DFT results

Q: What does DFT-r2SCAN give for Si substituting for C in Mo2GaC MAX phase in P63/mmc (1 in 8)?
A: The density of electronic states g(E) within roughly 0.4 eV on either side of the Fermi level is 0.509 states/eV per atom.

Q: What does rVV10 give for a nanosheet of monoclinic MnAsSe4 in C2/m (1-layer-thick film)?
A: The formation energy from the elements is -0.1 eV per atom.

Task: estimate the DFT-PBEsol result for a (11-20)-oriented trigonal Nb4W2Mo3 surface in P-3m1 (film thickness 9.0 Å).
Answer: E_surf 2.9 J/m^2

Task: estimate the WC result for the (100) surface of ZrCoGe in P4/nmm (5.7 Å film) (remark: doubtful: it includes the strain energy of another functional's geometry).
Answer: E_surf 2.4 J/m^2

Task: estimate the DFT-r2SCAN result for a (010)-oriented monoclinic Cr2Ag2SbS6 surface in C2/m (film thickness 5.4 Å).
Answer: net magnetic moment μ 0.5 Bohr magnetons per atom

Q: What does DFT-r2SCAN give for Se_Sb (site 1 of 3) in monoclinic Al8P2As3Sb3 in Cm (1 out of 12)?
A: The lattice parameter a is 26.80 Å, the length of lattice vector b is 4.103 Å, the c-axis lattice parameter is 7.099 Å, the mean dopant–neighbour distance over the 4 closest atoms is 2.560 Å and the change in average atomic volume is -0.894 %.

Task: estimate the WC result for Te substituting for I (5-fold site) in Ba4PoI4 in C2/m (1 in 12).
Answer: density of electronic states g(E) within roughly 0.4 eV on either side of the Fermi level 0.527 states/eV per atom

Task: estimate the TM result for a neutral Al-on-Y antisite (12-fold site) in Y3Co2Al9 in C2/m (28-atom cell, from the pure elements) (remark: doubtful: it includes the strain energy of another functional's geometry).
Answer: defect formation energy 2.9 eV

Task: estimate the DFT-PBEsol result for the (001) surface of NiB in Cmcm (10.4 Å film).
Answer: E_surf 2.8 J/m^2

Task: estimate the MACE-MPA-0 (machine-learned potential) result for a neutral Zr vacancy in Li2MnZrSe4 in P2/m (32-atom cell, from the pure elements) (remark: not the ground state).
Answer: defect formation energy 4.0 eV

Q: What does DFT-HSE06 give for a neutral S vacancy in KNa2PO3S in Cm (32-atom cell)?
A: The calculated widest band gap in the vicinity of the Fermi level is 3.502 eV and the calculated E_gap (HOMO-LUMO) is 3.502 eV.

Task: estimate the DFT-r2SCAN result for In_Ge in cubic ThGe in Fm-3m (1 out of 16).
Answer: lattice parameter a 6.108 Å, mean dopant–neighbour distance over the 6 closest atoms 3.148 Å and change in average atomic volume 0.877 %

Task: estimate the DFT-PBEsol result for Au_Pt in trigonal Pt2In3 in P-3m1 (1 out of 18).
Answer: density of electronic states g(E) within roughly 0.4 eV on either side of the Fermi level 0.235 states/eV per atom

Task: estimate the MACE-MPA-0 (machine-learned potential) result for rhombohedral Pd2Ni2Zn3 in R-3m.
Answer: formation energy from the elements -0.3 eV per atom

Task: estimate the WC result for a (110)-oriented orthorhombic zinc metatitanate surface in Cmc2_1 (film thickness 11.8 Å) (remark: doubtful: it includes the strain energy of another functional's geometry).
Answer: E_surf 1.2 J/m^2

Q: What does DFT-HSE06 give for rhombohedral Mg2ScSbO6 in R3?
A: The calculated widest band gap in the vicinity of the Fermi level is 5.663 eV and the calculated E_gap (HOMO-LUMO) is 5.663 eV.

Task: estimate the DFT-r2SCAN result for Hf_Nb in tetragonal NbMo4 in I4/m (1 out of 5).
Answer: lattice parameter a 7.125 Å, c-axis lattice parameter 3.178 Å, mean dopant–neighbour distance over the 8 closest atoms 2.804 Å and change in average atomic volume 0.572 %

Q: What does DFT-PBEsol give for monoclinic La3PSe2 in C2/m?
A: The wavenumber of the lowest-lying optical phonon at the Brillouin zone centre (negative if imaginary) is 80.45 cm-1.

Task: estimate the TPSS result for monoclinic HfNbTa6C4 in Cm.
Answer: density of electronic states g(E) within roughly 0.4 eV on either side of the Fermi level 0.430 states/eV per atom

Task: estimate the DFT-PBEsol result for a (110)-oriented cubic HfZrRuRh surface in F-43m (film thickness 9.1 Å).
Answer: WF 4.2 eV

Q: What does SevenNet-0 (machine-learned potential) give for Pd_Sb⁰ (5-fold site) in tetragonal La2Pd4BiSb3 in P-4m2 (vs. pure elements, 30 atoms/cell)?
A: The defect formation energy is 1.7 eV.

Q: What does M08-SO give for Mn_Cr⁰ in rhombohedral Mn2Cr3AlS8 in R-3m (periodic cell with 28 atoms)?
A: The calculated widest band gap in the vicinity of the Fermi level is 0.996 eV, the calculated E_gap (HOMO-LUMO) is 0.000 eV, the net spin magnetisation per cell is 1 Bohr magnetons and the largest local spin magnetic moment μ_spin is 4.550 Bohr magnetons.

Task: estimate the AM05 result for Re_Pd in B2 PdCu in Pm-3m (1 out of 16) (remark: doubtful: it includes the strain energy of another functional's geometry).
Answer: substitutional energy 2.0 eV

Q: What does DFT-r2SCAN give for a (010)-oriented monoclinic Sr2Au3Ag surface in Cm (film thickness 4.7 Å)?
A: The WF is 3.9 eV.